1. WMoIrCo (No. 47), (001)-plane biaxial strain: +2.4%: DFT (r2SCAN) cell length a 3.888 Å, lattice constant b 3.897 Å, lattice parameter c 3.765 Å, theoretical density 15.46 g/cm^3, mean NN distance 2.706 Å, minimum first-shell coordination distance d_min of Co 2.706 Å
2. ordered Ca₂LaAl₀.₅In₀.₅O (No. 139): DFT (r2SCAN) cell length a 6.868 Å, lattice parameter c 10.15 Å, theoretical density 4.244 g/cm^3, mean NN distance 2.651 Å
3. Si₃GeSn₂ (No. 156), (0001)-plane biaxial strain: -0.75%: hybrid DFT (HSE06) cell length a 4.108 Å, lattice parameter c 10.19 Å, theoretical density 4.398 g/cm^3, mean NN distance 2.468 Å, minimum first-shell coordination distance d_min of Ge 2.486 Å, maximum first-shell bond length around germanium 2.653 Å
4. Ti₅Rh₃ (No. 229): DFT (r2SCAN) cell length a 6.206 Å, theoretical density 7.616 g/cm^3, mean NN distance 2.687 Å